Simulation summary

ωB97M-V//PBE0-D3(BJ) gives gaseous [V(SMe)4]2 (remark: a ground state's spin is unsure) an energy of the broken-symmetry singlet relative to the triplet of 0.7 kJ/mol.
HSE06//r2SCAN+rVV10 gives GaN(0001) after 1.9 HCl per nm² adsorb on a surface having three Ga–OH and one Ga–H2O per four top-layer Ga atoms (1.05 nm² cell) (remark: a rebuilt layer, which a real surface needn't reach; the polar slab has an unscreened field; the starting surface has a lower form) a highest occupied level of the slab's upper half (relative to vacuum) of -7.77 eV and a lowest unoccupied level of the slab's upper half (relative to vacuum) of -3.45 eV.
HSE06 ΔSCF on r2SCAN+rVV10 geometries predicts that a Hf atom (bonded to 4 F, and to 3 O of the surface) of intact adsorbed HfF4 on 4H-SiC(0001), with one OH on each top Si atom (coverage 1.02 per nm²) (remark: not checked against measurements; an idealized termination; less sure for a transition metal in a compound) has a core-level Hf 4f7/2 binding-energy shift (relative to Hf bonded to 4 F in gaseous HfF4) of -3.24 eV.
harmonic transition-state theory on rev-vdW-DF2 gives the reaction Mo(CH2CHCH2)Cp(CO)2* → Mo(CH2CHCH2)Cp(CO)* + CO* on Mo(110) precovered with 1.7 CH2CHCH2 per nm² (1.75 nm² cell) (remark: this method missed its lab check on clean surfaces' barriers; an adsorbed state may be short-lived; may be too fast, as any rise to the separated fragments isn't counted) a log10 of the forward rate constant in s⁻¹ (200 °C) of 11.4, a log10 of the forward rate constant in s⁻¹ (300 °C) of 11.6 and a log10 of the forward rate constant in s⁻¹ (400 °C) of 11.8.
r2SCAN gives chlorine substituting for silicon at the (211) twin boundary in C11b MoSi2 (substituting on the most compressed Si site, one solute atom per 0.85 nm²) (remark: not checked against measurements) a segregation energy from a substitutional site in bulk MoSi2 (negative if bound) of -0.73 eV.
PBEsol predicts that the band of the Ge-Si stretch of SiH2 bonded to Cl and Ge (one mode per cell) at the reacting site after the step SiH2Cl2(g) → SiH2Cl* + Cl* (at neighbouring atoms of two dimers in one row (bare Ge and bare Ge)) on Si(001)-(2×1):H surface (termination intact outside the sites involved) (2.4 nm² cell) (remark: not checked against measurements; the product may have lower forms; rough, from few k-points) has an infrared intensity (per cell, summed over both in-plane directions) of 0.8 km/mol.
r2SCAN+rVV10 predicts that a free-standing (101) film of 8 cation layers cut from polar orthorhombic (Pca21) HfO2 (polar axis c, with 1 H2O taken up on each face per 36 Å² cell) (remark: not checked against measurements; it may have no barrier to the lower form; only metastable) has an effective coordination number in cation layer 7 (counted from the polarization's positive face) of 6.2 and an effective coordination number in cation layer 8 (counted from the polarization's positive face) of 5.5.
PBEsol + Boltzmann transport predicts that fcc Ca (space group Fm-3m) has an electron mean free path at 295 K, as ρλ over the phonon-limited resistivity of 12.6 nm and a current-weighted electron mean free path at 295 K of 14.3 nm.
HSE06-D3(BJ)//r2SCAN+rVV10 with a ωB97M-V cluster correction gives the etch step (*O)Si(OH)3 + HCOOH(g) → *OH + Si(OCHO)(OH)3(g) (HCOOH breaking the last Si-O back bond; once the site has reacted with 2 H2O) on α-cristobalite SiO2 cut along the (101) plane and hydroxylated to 4.9 Q³ Si–OH groups per nm² (1.63 nm² cell) (remark: not checked against measurements) an adsorption energy before reaction (negative if bound) of -0.85 eV, a reaction energy (from the separated reactants to the separated products) of 0.89 eV, a reaction energy (from the separated reactants to the adsorbed products, before desorption) of -0.33 eV and a desorption energy of the gaseous product of 1.22 eV.
CCSD(T)//PBE0-D3(BJ) gives the gas-phase reaction ZrCpCl3 → ZrCpCl2 + Cl (remark: not checked against measurements) a reaction enthalpy at 298 K of 453.9 kJ/mol.
ωB97M-V//ωB97X-D3(BJ) predicts that the gas-phase dissociative ionization e⁻ + CoCp(C2H4)2 → Co(C2H4)2⁺ + Cp + 2 e⁻ (remark: not checked against measurements) has a thermochemical threshold energy at 0 K of 8.58 eV.
transition-state theory on r2SCAN+rVV10 predicts that (cyclopentadienyl)tris(dimethylamido)hafnium adsorbed on bare C54-TiSi2(001) (1.57 nm² cell, gas at 10 Pa) (remark: not checked against measurements; the adsorbed molecule has a nearly broken bond; the slab has a lower form) has a log10 of the equilibrium fractional coverage by the intact molecule, ignoring reactions (250 °C) of 0.0.
r2SCAN+rVV10//rev-vdW-DF2 gives Ir(C2H4)Cp adsorbed on Ir(211) (remark: the same calculation in rev-vdW-DF2 missed its lab check) a formation energy (against Ir(s), CH4(g) and H2(g)) of 5.41 eV.
HSE06 on r2SCAN+rVV10 geometries gives polar Pca2₁ ZrO2 containing Y on 6.25% of cation sites together with compensating O-site vacancies on 1.56% of O sites ((111) film at -1% biaxial strain, one quasi-random Zr30Y2O63 cell) (remark: not checked against measurements) a calculated band gap (counting any defect levels) of 4.8 eV.
r2SCAN predicts that substitutional S on the Sc site at the Σ5 (210)[001] symmetric tilt grain boundary in L1₂-ordered Al3Sc (substituting on the most compressed Sc site, one solute atom per 1.12 nm²) (remark: not checked against measurements; the solute relaxes over 1 Å off that site) has a segregation energy from a substitutional site in bulk Al3Sc (negative if bound) of -1.31 eV.
r2SCAN+rVV10 predicts that layered hexagonal (held flat) Al0.67Sc0.33N with Zn on 18.8% of the cation sites and compensating vacancies on 6.25% of the N sites (stress-free, one quasi-random Al23Sc16Zn9N45 cell) (remark: the same calculation in HSE06 missed its lab check) has a calculated band gap (counting any defect levels) of 1.2 eV.